Computed values

an extra Au atom in amorphous Ta39Al14N47, relaxed from the largest voids, mean over sites by PBEsol on r²SCAN geometries (remark: not checked against measurements; a learned potential made the glass) -> solution energy with bulk gold as the reference state 1.65 eV
rs-ZnO with 8.33 cation% Mn, cell and ions relaxed to zero stress, single Zn44Mn4O48 SQS cell by r²SCAN+rVV10 (remark: not checked against measurements) -> unit-cell dimension a 4.268 Å
quartz (SiO2) (#154), Zr_Si-O_i pair, μ_tot(q = 0) = 0 μB, μ_tot(q = -1) = 1 μB by HISS (remark: this method missed its lab check) -> ε(0/-1) − E_v 4.43 eV, E_c − ε(0/-1) 4.55 eV
layered hexagonal (held flat) AlN with Zn on 16.7% of the cation sites and Zr on 16.7% of the cation sites, clamped to the wurtzite phase's (0001) plane at -1% biaxial strain, one quasi-random Al32Zn8Zr8N48 cell by r²SCAN+rVV10 -> average Bader charge of Al 2.51 e, average Bader charge of Zn 1.10 e, average Bader charge of Zr 2.29 e, average Bader charge of N -2.24 e